{"compound": "amorphous In-Zn oxide (In:Zn = 1:5)", "system": "O atom (bonded to 1 In and 3 Zn at 2.01 to 2.19 Å), defect-free, quenched sample 4", "method": "r2SCAN", "remark": "such values missed their lab check; a learned potential made the glass", "C_Q(¹⁷O) [MHz]": -4.07, "EFG tensor asymmetry": 0.26}
{"compound": "amorphous In2O3 (a-In2O3)", "system": "O atom (neighbours In at 2.11 Å (which has 5 O), In at 2.19 Å (6 O), In at 2.31 Å (6 O), In at 2.34 Å (6 O), In at 2.62 Å (6 O); 2.44 Å from the defect) at an O vacancy (charge +2; the missing O was bonded to 3 In; nearest metals In at 2.2 Å, In at 2.3 Å, In at 2.4 Å, In at 3.1 Å and In at 3.2 Å)", "method": "LAK on r2SCAN geometries", "remark": "such values missed their lab check; a learned potential made the glass; the sign means little, as η is near 1", "C_Q(¹⁷O) [MHz]": 2.11, "EFG tensor asymmetry": 0.84}
{"compound": "amorphous oxide of In and Ga in the atomic ratio 2:1", "system": "O atom (of a hydroxyl; neighbours In at 2.12 Å (which has 6 O), Ga at 2.17 Å (6 O), In at 2.52 Å (4 O); H at 0.972 Å; 0.97 Å from the defect) at interstitial H (charge -1; as a hydroxyl; nearest metals In at 2.5 Å, Ga at 2.7 Å, In at 2.8 Å, In at 2.8 Å and Ga at 2.9 Å)", "method": "r2SCAN", "remark": "such values missed their lab check; a learned potential made the glass; it may ionize in a larger cell; metals trap two of the electrons, and in HSE06 such forms are almost never as stable as charge +1; includes a lasting rearrangement of the glass", "C_Q(¹⁷O) [MHz]": -6.32, "EFG tensor asymmetry": 0.15}
{"compound": "amorphous In-Ga-Zn oxide (In:Ga:Zn = 3:2:1)", "system": "O atom (neighbours Ga at 1.91 Å (which has 5 O), In at 2.06 Å (6 O), In at 2.18 Å (6 O), In at 2.32 Å (6 O); 2.36 Å from the defect) at an O vacancy (charge +2; the missing O was bonded to 3 In and 1 Zn; nearest metals In at 2.3 Å, In at 2.3 Å, Zn at 2.5 Å, In at 2.5 Å and Ga at 3.4 Å)", "method": "r2SCAN", "remark": "such values missed their lab check; a learned potential made the glass; includes a lasting rearrangement of the glass", "C_Q(¹⁷O) [MHz]": 1.52, "EFG tensor asymmetry": 0.26}
{"compound": "amorphous phase of In-Ga-Zn-O with 1:3:2 cation stoichiometry", "system": "O atom (bonded to 1 In and 2 Ga; 3.78 Å from the defect) at interstitial H (charge +1; as a hydroxyl; nearest metals Zn at 2.5 Å, Zn at 2.5 Å, In at 2.6 Å, In at 2.7 Å and In at 2.8 Å)", "method": "HSE06 on r2SCAN geometries", "remark": "such values missed their lab check; a learned potential made the glass; the sign means little, as η is near 1", "C_Q(¹⁷O) [MHz]": 3.31}
{"compound": "amorphous oxide of In and Zn in the atomic ratio 5:1", "system": "O atom (bonded to 3 In and 1 Zn at 2.04 to 2.45 Å), sample 4, generated by quenching, no defect introduced", "method": "r2SCAN", "remark": "such values missed their lab check; a learned potential made the glass", "C_Q(¹⁷O) [MHz]": 4.34, "EFG tensor asymmetry": 0.16}
{"compound": "amorphous In-Ga-Zn oxide (In:Ga:Zn = 1:4:1)", "system": "O atom (bonded to 1 In and 2 Ga at 1.83 to 2.24 Å), defect-free, quenched sample 5", "method": "HSE06 on r2SCAN geometries", "remark": "such values missed their lab check; a learned potential made the glass", "C_Q(¹⁷O) [MHz]": 5.98}
{"compound": "amorphous Ga-Zn oxide (Ga:Zn = 2:1)", "system": "O atom (bonded to 2 Ga and 1 Zn; 3.78 Å from the defect) at interstitial H (charge -1; as a hydroxyl; nearest metals Ga at 2.5 Å, Zn at 2.5 Å, Zn at 2.5 Å, Zn at 2.6 Å and Ga at 2.7 Å)", "method": "r2SCAN", "remark": "such values missed their lab check; a learned potential made the glass; metals trap two of the electrons; includes a lasting rearrangement of the glass", "C_Q(¹⁷O) [MHz]": 5.13, "EFG tensor asymmetry": 0.25}
{"compound": "amorphous phase of In-Ga-Zn-O with 2:1:3 cation stoichiometry", "system": "O atom (bonded to 3 In and 1 Zn; 2.84 Å from the defect) at an O vacancy holding one H (charge -1; as H on metal; the missing O was bonded to 2 In and 2 Zn; nearest metals In at 2.2 Å, In at 2.3 Å, Zn at 2.4 Å, Ga at 2.9 Å and Zn at 3.0 Å)", "method": "r2SCAN", "remark": "such values missed their lab check; a learned potential made the glass; it may ionize in a larger cell; metals trap two of the electrons, and in HSE06 such forms are almost never as stable as charge +1", "C_Q(¹⁷O) [MHz]": -2.07, "EFG tensor asymmetry": 0.81}
{"compound": "amorphous oxide of Ga and Zn in the atomic ratio 1:2", "system": "O atom (bonded to 1 Ga and 2 Zn at 1.83 to 1.95 Å), sample 6, generated by quenching, no defect introduced", "method": "r2SCAN", "remark": "such values missed their lab check; a learned potential made the glass; the sign means little, as η is near 1", "C_Q(¹⁷O) [MHz]": 4.37, "EFG tensor asymmetry": 0.93}
{"compound": "amorphous In-Ga oxide (In:Ga = 1:1)", "system": "O atom (bonded to 2 In and 2 Ga; 2.65 Å from the defect) at an O vacancy holding one H (charge -1; as H on metal; the missing O was bonded to 1 In and 2 Ga; nearest metals Ga at 2.0 Å, Ga at 2.2 Å, In at 2.3 Å, In at 2.8 Å and In at 3.5 Å)", "method": "r2SCAN", "remark": "such values missed their lab check; a learned potential made the glass; metals trap two of the electrons, and in HSE06 such forms are almost never as stable as charge +1; includes a lasting rearrangement of the glass", "C_Q(¹⁷O) [MHz]": 3.16, "EFG tensor asymmetry": 0.63}
{"compound": "amorphous phase of In-Ga-Zn-O with 1:2:1 cation stoichiometry", "system": "O atom (bonded to 1 In and 2 Ga; 3.47 Å from the defect) at an O vacancy holding two H (charge 0; as two H on metals; the missing O was bonded to 1 In, 1 Ga and 1 Zn; nearest metals Zn at 1.8 Å, Ga at 2.1 Å, In at 2.6 Å, Ga at 3.1 Å and Ga at 3.2 Å)", "method": "LAK on r2SCAN geometries", "remark": "such values missed their lab check; a learned potential made the glass", "C_Q(¹⁷O) [MHz]": 4.52}
{"compound": "amorphous In-Zn oxide (In:Zn = 2:1)", "system": "O atom (bonded to 4 In at 2.08 to 2.33 Å), defect-free, quenched sample 4", "method": "r2SCAN", "remark": "such values missed their lab check; a learned potential made the glass", "C_Q(¹⁷O) [MHz]": 1.82, "EFG tensor asymmetry": 0.64}
{"compound": "amorphous phase of In-Ga-Zn-O with 10:1:1 cation stoichiometry", "system": "O atom (bonded to 4 In; to 3 In without the defect; 3.73 Å from the defect) at two interstitial H from a split H2 (charge 0; as one H on metal and a hydroxyl; the metals nearest to either H are In at 1.9 Å, In at 2.0 Å, In at 2.5 Å, In at 2.6 Å and In at 2.7 Å)", "method": "r2SCAN", "remark": "such values missed their lab check; a learned potential made the glass", "C_Q(¹⁷O) [MHz]": 3.37, "EFG tensor asymmetry": 0.69}
{"compound": "amorphous oxide of In and Ga in the atomic ratio 1:5", "system": "O atom (bonded to 3 Ga; 3.64 Å from the defect) at an O vacancy (charge 0; the missing O was bonded to 3 Ga; nearest metals Ga at 1.9 Å, Ga at 2.2 Å, Ga at 2.4 Å, Ga at 2.6 Å and Ga at 3.9 Å)", "method": "HSE06 on r2SCAN geometries", "remark": "such values missed their lab check; a learned potential made the glass; the sign means little, as η is near 1", "C_Q(¹⁷O) [MHz]": 4.44}
{"compound": "amorphous InGaZnO4 (a-InGaZnO4)", "system": "O atom (bonded to 2 Ga and 1 Zn; 3.40 Å from the defect) at an O vacancy holding one H (charge -1; as H on metal; the missing O was bonded to 1 In and 2 Ga; nearest metals Ga at 1.7 Å, Ga at 1.8 Å, In at 2.4 Å, Zn at 2.8 Å and Zn at 3.2 Å)", "method": "HSE06 on r2SCAN geometries", "remark": "such values missed their lab check; a learned potential made the glass; metals trap two of the electrons, and in HSE06 such forms are almost never as stable as charge +1", "C_Q(¹⁷O) [MHz]": 4.50}
{"compound": "amorphous In-Ga-Zn oxide (In:Ga:Zn = 2:1:1)", "system": "O atom (bonded to 2 In, 1 Ga and 1 Zn; 2.74 Å from the defect) at interstitial H (charge -1; as a hydroxyl; nearest metals Ga at 2.2 Å, Zn at 2.3 Å, In at 2.4 Å, In at 3.0 Å and In at 3.0 Å)", "method": "r2SCAN", "remark": "such values missed their lab check; a learned potential made the glass; it may ionize in a larger cell; metals trap two of the electrons, and in HSE06 such forms are almost never as stable as charge +1", "C_Q(¹⁷O) [MHz]": -3.37, "EFG tensor asymmetry": 0.21}
{"compound": "amorphous phase of In-Ga-Zn-O with 3:1:1 cation stoichiometry", "system": "O atom (bonded to 2 In and 1 Ga; 3.86 Å from the defect) at interstitial H (charge +1; as a hydroxyl; nearest metals In at 2.4 Å, Zn at 2.6 Å, In at 2.6 Å, In at 2.9 Å and Ga at 3.0 Å)", "method": "r2SCAN", "remark": "such values missed their lab check; a learned potential made the glass", "C_Q(¹⁷O) [MHz]": 4.31, "EFG tensor asymmetry": 0.85}
{"compound": "amorphous phase of In-Ga-Zn-O with 2:3:1 cation stoichiometry", "system": "O atom (bonded to 1 In, 2 Ga and 1 Zn; 2.76 Å from the defect) at an O vacancy holding two H (charge +2; as one H on metal and a hydroxyl; the missing O was bonded to 2 In and 1 Ga; nearest metals Ga at 1.8 Å, In at 2.1 Å, In at 2.5 Å, Ga at 2.9 Å and Zn at 3.1 Å)", "method": "LAK on r2SCAN geometries", "remark": "such values missed their lab check; a learned potential made the glass", "C_Q(¹⁷O) [MHz]": 2.97}
{"compound": "amorphous oxide of Ga and Zn in the atomic ratio 1:5", "system": "O atom (bonded to 2 Ga and 2 Zn; to 1 Ga and 3 Zn without the defect; 2.31 Å from the defect) at an O vacancy (charge 0; the missing O was bonded to 2 Ga and 1 Zn; nearest metals Ga at 1.3 Å, Ga at 1.5 Å, Zn at 2.6 Å, Zn at 3.1 Å and Zn at 3.1 Å)", "method": "LAK on r2SCAN geometries", "remark": "such values missed their lab check; a learned potential made the glass", "C_Q(¹⁷O) [MHz]": -3.56}
{"compound": "amorphous oxide of Ga and Zn in the atomic ratio 1:1", "system": "O atom (bonded to 1 Ga and 3 Zn; 3.52 Å from the defect) at an O vacancy holding two H (charge 0; as two H on metals; the missing O was bonded to 2 Ga and 1 Zn; nearest metals Ga at 1.7 Å, Ga at 2.9 Å, Ga at 3.1 Å, Zn at 3.6 Å and Ga at 3.7 Å)", "method": "LAK on r2SCAN geometries", "remark": "such values missed their lab check; a learned potential made the glass; includes a lasting rearrangement of the glass", "C_Q(¹⁷O) [MHz]": -3.35}
{"compound": "amorphous phase of In-Ga-Zn-O with 2:1:2 cation stoichiometry", "system": "O atom (bonded to 2 In and 1 Ga; 2.74 Å from the defect) at an O vacancy with one H 3.5 Å away (charge -1; as H on metal; the missing O was bonded to 1 In, 1 Ga and 1 Zn; the metals nearest to the vacant site are Zn at 1.7 Å, In at 1.9 Å, In at 2.4 Å, Zn at 3.3 Å and In at 3.4 Å)", "method": "LAK on r2SCAN geometries", "remark": "such values missed their lab check; a learned potential made the glass; it may ionize in a larger cell; metals trap two of the electrons, and in HSE06 such forms are almost never as stable as charge +1", "C_Q(¹⁷O) [MHz]": 4.75}
{"compound": "amorphous phase of In-Ga-Zn-O with 1:3:6 cation stoichiometry", "system": "O atom (bonded to 1 In, 1 Ga and 2 Zn at 1.88 to 2.14 Å), sample 5, generated by quenching, no defect introduced", "method": "HSE06 on r2SCAN geometries", "remark": "such values missed their lab check; a learned potential made the glass", "C_Q(¹⁷O) [MHz]": -3.18}
{"compound": "amorphous phase of In-Ga-Zn-O with 1:1:4 cation stoichiometry", "system": "O atom (bonded to 1 Ga and 3 Zn; 3.60 Å from the defect) at interstitial H (charge +1; as a hydroxyl; nearest metals Zn at 2.4 Å, Ga at 2.4 Å, Zn at 2.6 Å, In at 2.7 Å and Ga at 3.3 Å)", "method": "HSE06 on r2SCAN geometries", "remark": "such values missed their lab check; a learned potential made the glass; includes a lasting rearrangement of the glass; the sign means little, as η is near 1", "C_Q(¹⁷O) [MHz]": 3.56}